Calculated properties

[r2SCAN+U] Li4MnPtO6 (C2): mean spins with what they induce (Mn) = 3 μB
[r2SCAN+U] Ca2InMoO6 (P21/c, no. 14): mean spins with what they induce (Mo) = 1 μB
[r2SCAN+U] CaCoFeF6 (P42nm): mean spins with what they induce (Co) = 3 μB, mean spins with what they induce (Fe) = 4 μB
[DFT (r2SCAN)] defect chalcopyrite MnGa2S4: mean spins with what they induce (Mn) = 5 μB
[DFT (r2SCAN)] TaVRh2 (P4/mmm, no. 123): mean spins with what they induce (V) = 1.88 μB
[r2SCAN+U] Ba4GdCo3O12 (Cm, no. 8): mean spins with what they induce (Gd) = 7 μB
[r2SCAN+U] BiFeO3 (R-3, no. 148): mean spins with what they induce (Fe) = 5 μB
[r2SCAN+U+rVV10] RbCuScBr6 (P1, no. 1): mean spins with what they induce (Cu) = 1 μB